Calculated properties

| Compound | Space group | System | Functional | Result |
|---|---|---|---|---|
| HfO₂(001) surface | Pbcn | 10.4 Å thin film | r2SCAN+D3(BJ) | surface energy σ 1.94 J/m2 |
| Pb₄SSe₂Te(112̄0) surface | R3m | 6.5 Å thin film | r2SCAN meta-GGA | surface energy σ 0.45 J/m2 |
| Ga₃N₂P | P3m1 | - | DFT-LDA | N(E) within ~0.2 eV of EF 0.067 states/eV per atom |
| La4Cu2O | I4/mmm | - | BLYP | N(E) within ~0.2 eV of EF 0.812 states/eV per atom |
| Sc₂Ni₆Si(001) surface | C2/m | 10.7 Å thin film | DFT (PBEsol) | N(E) within ~0.2 eV of EF 0.594 states/eV per atom |
| SrPd₄Si₂ | P4₂/mnm | - | mTASK | N(E) within ~0.4 eV of EF 0.400 states/eV per atom |
| Ba₂Pt₃Ga | Pmm2 | neutral Ba self-interstitial, calculated in a cell of 24 atoms | r2SCAN meta-GGA | N(E) within ~0.4 eV of EF 0.424 states/eV per atom |
| Nb₄V₂Mo₃(101̄0) surface | P3̄m1 | 7.8 Å thin film | r2SCAN+SOC | calculated bandgap energy 0.00 eV |
| ScPt₂Si₂ | P4/nmm | - | HISS | N(E) within ~0.4 eV of EF 0.311 states/eV per atom |
| ZrTiN2 | P-3m1 | (10-10) surface, 3.6 Å film | r2SCAN meta-GGA | WF 3.53 eV |
| Co₂Pt₂Ni₇(110) surface | C2/m | 9.7 Å thin film | DFT (PBEsol) | N(E) within ~0.2 eV of EF 1.369 states/eV per atom; spin polarisation near the Fermi level -68.36 %; max. atomic spin moment ms 2.031 Bohr magnetons |
| La₂YIn₃Te₆(010) surface | C2/m | 20.0 Å thin film | r2SCAN meta-GGA | electron affinity χ 3.03 eV |